Calculated properties

interstitial H at the interfaces of Si3N4 on both polar surfaces of Al0.25Ga0.75N, 5.0 Å into the amorphous Si3N4 from interface 1, the metal face, (0001), of Al0.25Ga0.75N against Si3N4, bonded to 1 N at charge +1, bonded to 1 Si at charge -1 | HISS (remark: one site in one model; its depth differs with its charge; the same calculation in HSE06 missed its lab check) | ε(+1/-1) − E_VBM, Al0.25Ga0.75N 3.69 eV
near-interfacial oxygen vacancy in the Al2O3/Al0.25Ga0.75N(0001) system, depth 2.7 Å in a-Al2O3 from interface 1 with the Ga face (0001) of Al0.25Ga0.75N, site with 4 Al neighbours | HSE (remark: one site in one model; a metastable level; includes a wider rearrangement of the stack; this method missed its lab check) | ε(+1/0) − E_VBM, Al0.25Ga0.75N 2.56 eV | conduction band minimum of Al0.25Ga0.75N minus the (+1/0) charge transition level 1.16 eV | ε(+1/0) − E_VBM, a-Al2O3 2.99 eV | energy from the +1/0 transition level up to the amorphous Al2O3 CBM 2.44 eV